Computed values

Compound	Case	Functional	Remark	Nuclear quadrupole coupling constant C_Q of ¹⁷O [MHz]	Quadrupolar asymmetry parameter η$_{Q}$
amorphous InGaZnO$_{4}$ quenched at 270 K/ps	O atom (neighbours Ga at 1.84 Å (which has 4 O), In at 2.15 Å (6 O), In at 2.18 Å (4 O); 3.61 Å from the defect) at an O vacancy holding one H (charge -1; as H on metal; the missing O was bonded to 2 In and 1 Ga; nearest metals In at 1.8 Å, Ga at 2.1 Å, In at 2.4 Å, In at 3.5 Å and Ga at 3.5 Å)	HSE06 on r2SCAN geometries	such values missed their lab check; a learned potential made the glass; it may ionize in a larger cell; metals trap two of the electrons, and in HSE06 such forms are almost never as stable as charge +1	6.23	0.30